DFT results

We ran r2SCAN on V_Hf in hafnon (HfSiO4) (total magnetization (μB): 2 for q = +2, 1 for q = +1, metastable minimum for q = +1) (remark: one charge would lose its carrier to a band; this method missed its lab check) and found that its trap level Et − Ev (+2/+1) is 0.00 eV and its trap depth Ec − Et (+2/+1) is 6.00 eV.
We ran G₀W₀@r2SCAN + r2SCAN relaxation energies on interstitial Mo in 4H-SiC (space group P63mc) (remark: a lower state may be missing; less sure for a partly filled d or f shell; an unsure finite-size correction; the host's gap may be too narrow; not converged with the cell's size; not checked against measurements) and found that its trap level Et − Ev (+3/+2) is 0.50 eV.
We ran DD-RSH-CAM + a hydrogenic model with r2SCAN's band mass on Cu_Ge in rhombohedral GeTe (remark: spin-orbit coupling matters here, and is left out; less sure for a partly filled d or f shell; this method missed its lab check) and found that its trap level Et − Ev (0/-1) is 0.00 eV and its trap depth Ec − Et (0/-1) is 0.55 eV.
We ran DD-RSH-CAM on Gd on Zr's site in ZrO2 (space group Pca21) (remark: this method missed its lab check; 4f levels left out) and found that its trap level Et − Ev (+1/-1) is 1.47 eV and its trap depth Ec − Et (+1/-1) is 5.00 eV.
When interstitial Ag in zinc-blende AlAs (space group F-43m) is calculated with HSE06 (remark: a lower state may be missing; a less sure level; may be too deep; less sure for a partly filled d or f shell; this method missed its lab check), the trap level Et − Ev (+1/0) is 1.97 eV and the trap depth Ec − Et (+1/0) is 0.12 eV.
When the (V_Mg + Na_Mg) complex in rock-salt MgO (lowest-energy configuration for each charge state) is calculated with r2SCAN (remark: not checked against measurements), the trap level Et − Ev (0/-1) is 0.22 eV, the linear pressure coefficient of ε(0/-1) − E_VBM is 6 meV/GPa and the pressure coefficient of the depth of the (0/-1) charge transition level below the conduction band edge is 56 meV/GPa.
When the (V_Si + Ge_Si) complex in diamond cubic Si (space group Fd-3m) (total magnetization (μB): 1 for q = -1, 0 for q = -2, metastable minimum for q = -1) is calculated with r2SCAN (remark: one charge would lose its carrier to a band; this method missed its lab check), the trap level Et − Ev (-1/-2) is 0.78 eV and the trap depth Ec − Et (-1/-2) is 0.00 eV.
When S-site Mo in free-standing 2H-WS2 single layer is calculated with dielectric-dependent range-separated hybrid r2SCAN (remark: such values missed their lab check), the trap level Et − Ev (+1/0) is 0.75 eV, the trap depth Ec − Et (+1/0) is 2.18 eV, the vacuum-aligned ε(+1/0) is -5.68 eV, the trap level Et − Ev (0/-1) is 1.99 eV, the trap depth Ec − Et (0/-1) is 0.94 eV and the vacuum-aligned ε(0/-1) is -4.44 eV.